Computed values

At the DFT (r2SCAN) level, Cd2CaCs2Se4 [C2/m, monoclinic] (-1% (010) biaxial strain) (remark: without LO-TO splitting) shows a maximum zone-center phonon frequency (no LO-TO splitting) of 214 cm^-1.
According to RS-DDH, Sr2LiNa3O4 [Cm, monoclinic] (+1% (100) biaxial strain) has a computed smallest valence-to-conduction band gap at the same k-point of 5.646 eV.